TaNbRu2 in No. 123 was studied in DFT-PBEsol, where its mean atomic volume equals 15 A^3/atom. Sr2CaGa2Ge2 in No. 71 was studied in PET-OMat-S (machine-learned potential), where its mean atomic volume equals 27 A^3/atom. Zr5SeS3 in No. 8 was studied in DFT-PBEsol, where its mean atomic volume equals 20 A^3/atom. TiVNi2Si3Ge in No. 12 was studied in DFT-PBEsol, where its mean atomic volume equals 12 A^3/atom. Within DFT-r2SCAN, Ir7Cd in No. 71 is found to have a mean atomic volume of 15 A^3/atom. Within BEEF-vdW, Ta2Ni3PdAu2 in No. 21 is found to have a mean atomic volume of 15 A^3/atom. Within DFT-PBEsol, AgNi2Cu2 in No. 42 is found to have a mean atomic volume of 12 A^3/atom. Within rev-vdW-DF2, RhSeSO8 in No. 8 is found to have a mean atomic volume of 14 A^3/atom. Cs3SnBi3 in No. 1 was studied in PET-MAD-S 1.6 (machine-learned potential), where its mean atomic volume equals 49 A^3/atom. TaNbW2Co6Ni6 in No. 44 was studied in DFT-PBEsol, where its mean atomic volume equals 11 A^3/atom. YRh3P in No. 107 was studied in PET-OMAD-S (machine-learned potential), where its mean atomic volume equals 16 A^3/atom. SrPt4Sb4P2 in No. 9 was studied in PET-OMat-S (machine-learned potential), where its mean atomic volume equals 22 A^3/atom. MgNi4As2 in No. 136 was studied in DFT-PBEsol, where its mean atomic volume equals 13 A^3/atom. CrSeI in No. 11 was studied in rVV10, where its mean atomic volume equals 27 A^3/atom. HfPd5Cu2 in No. 139 was studied in DFT-r2SCAN, where its mean atomic volume equals 15 A^3/atom. Within DFT-HSE06, BaReF6 in R-3m is found to have a mean atomic volume of 15 A^3/atom. Within HSE06+D3, Y2CI2 in R-3m is found to have a mean atomic volume of 27 A^3/atom. Within PET-OMat-S (machine-learned potential), Rh2NiIn3 in No. 164 is found to have a mean atomic volume of 17 A^3/atom. BaBiSb in No. 15 was studied in DFT-PBEsol, where its mean atomic volume equals 33 A^3/atom. Within DFT-r2SCAN, PtCo2NiGe4 in No. 6 is found to have a mean atomic volume of 14 A^3/atom. Rh2Co4Pt in No. 160 was studied in PET-OMat-S (machine-learned potential), where its mean atomic volume equals 13 A^3/atom. Ga6P5Sb in No. 8 was studied in r2SCAN+rVV10, where its mean atomic volume equals 21 A^3/atom. Within PET-MAD-S 1.6 (machine-learned potential), FrAgF5 in No. 12 is found to have a mean atomic volume of 18 A^3/atom. Within SevenNet-l3i5 (machine-learned potential), Ba2ScTaO6 in P4/mmm is found to have a mean atomic volume of 14 A^3/atom.